First-principles data

- Cd₂As₃I [No. 15]: GGA-PBE heat of formation -0.22 eV/atom
- AlAgLa₂ [No. 225]: r²SCAN (remark: the magnetic order is undecided) net spin moment 0.09 μ_B/atom
- BaTlBr₃ [No. 62]: r²SCAN heat of formation -1.90 eV/atom
- Li2FeTe2 [Ibam]: r2SCAN+rVV10 density 4.79 g/cm^3, cohesive energy 3.33 eV/atom
- CsH4BO4 [I-4]: GGA-PBE volume 13.1 Å³/atom
- PbLa2ReO6 [P-1]: r²SCAN density 7.49 g/cm^3, decomposition energy (negative if stable) 94 meV atom⁻¹, cohesive energy 6.14 eV/atom
- Cu₃OCl₄ [No. 13]: rev-vdW-DF2 density 3.19 g/cm^3
- chlorine oxytrifluoride [No. 11]: r2SCAN+rVV10 density 2.56 g/cm^3, decomposition energy (negative if stable) 23 meV atom⁻¹, cohesive energy 1.94 eV/atom